First-principles data

r2SCAN+rVV10 gives Cs6Ag3MnTa2Te12 (space group Fddd, no. 70) a V/N of 39.5 Å³ per atom.
r²SCAN gives Ba4SrO(O2)4 (space group I4/mmm, no. 139) a V/N of 16.8 Å³ per atom.
r²SCAN gives Ba8SiO6 (space group I4/mmm, no. 139) a V/N of 25.0 Å³ per atom.
r2SCAN+rVV10 predicts that CoSb2-type iridium pernitride has a V/N of 9.1 Å³ per atom.